First-principles data

Within GGA-PBEsol, Ta2Nb3N5 (space group P-6m2) (+1.2% biaxial strain in the (0001) plane) is found to have a calculated band gap of 0.00 eV. Within HSE06@PBE, TaSbO5 (space group I4mm) is found to have a calculated band gap of 3.74 eV.